{"formula": "tetragonal PdAuAgIn(100) surface", "sg": "I-4m2", "case": "8.3 Å thick layer", "xc": "optPBE-vdW", "calculated band gap [eV]": 0.00}
{"formula": "tetragonal Pd4Au3Sn(100) surface", "sg": "I4/mmm", "case": "4.2 Å thick layer", "xc": "HSE", "calculated band gap [eV]": 0.00}
{"formula": "HfTe", "sg": "P-6m2", "case": "(11-20) surface, 11.1 Å film", "xc": "WC+SOC", "calculated band gap [eV]": 0.00}
{"formula": "orthorhombic LaAuGaAl2", "sg": "Imm2", "xc": "HSE03", "calculated band gap [eV]": 0.00}
{"formula": "trigonal La6Co2Ni", "sg": "P-31m", "xc": "GGA-PBEsol", "calculated band gap [eV]": 0.00}
{"formula": "orthorhombic CaSnCd2O4", "sg": "Pmm2", "xc": "HSE", "calculated band gap [eV]": 1.82}
{"formula": "Sc4Ir2Si", "case": "thin film exposing the (0001) face, roughly 15 angstroms thick, using the ordered phase's crystallographic axes, outermost scandium atoms replaced by titanium", "xc": "GGA-PBEsol", "calculated band gap [eV]": 0.00}
{"formula": "rhombohedral Y2SiSe(11-20) surface", "sg": "R-3m", "case": "8.1 Å thick layer", "xc": "GGA-PBEsol", "calculated band gap [eV]": 0.00}